DFT results

Calculations on Zn3Al3Ga2 (R-3m) with PBEsol yield a calculated energy band gap of 0.00 eV.